When a single adatom of Mo on the W(110) substrate capped with one pseudomorphic Au layer is calculated with GGA-PBEsol (remark: not checked against measurements; the added element's arrangement is assumed), the hopping diffusion barrier in the easiest direction is 0.434 eV and the barrier for exchange with a surface atom is 0.616 eV. When a single Ni adatom on a 1.5% biaxially compressed Ni(111) surface is calculated with RPBE (remark: not checked against measurements), the hopping diffusion barrier in the easiest direction is 0.091 eV. When a single adatom of Cu on the Ru(0001) substrate capped with one pseudomorphic Mo layer is calculated with RPBE (remark: not checked against measurements; the added element's arrangement is assumed), the hopping diffusion barrier in the easiest direction is 0.078 eV. When an isolated Ru adatom on Cu(111) whose top layer contains Mn at a fraction of 1/4 is calculated with GGA-PBEsol (remark: not checked against measurements; a lower route may have been missed; functionals disagree on its spin; the added element's arrangement is assumed), the hopping diffusion barrier in the easiest direction is 0.527 eV. When a single Mg adatom on the Mo(110) surface is calculated with RPBE (remark: the same calculation in r2SCAN+rVV10 missed its lab check on barriers), the hopping diffusion barrier in the easiest direction is 0.173 eV. When a single Mo adatom on Hf(0001) is calculated with r2SCAN+rVV10 (remark: this method missed its lab check on barriers; functionals disagree on its spin; the slab's magnetism may be an artefact), the hopping diffusion barrier in the easiest direction is 0.069 eV. We ran r2SCAN+rVV10 on a single Mo adatom on Ta(110) with Mo in a quarter of its top layer (remark: not checked against measurements; the added element's arrangement is assumed) and found that its hopping diffusion barrier in the easiest direction is 1.103 eV. We ran r2SCAN+rVV10 on Rh adatom (single) on Rh(111), top layer Rh_3In in composition (remark: not checked against measurements; the slab's magnetism may be an artefact; the added element's arrangement is assumed) and found that its hopping diffusion barrier in the easiest direction is 0.643 eV.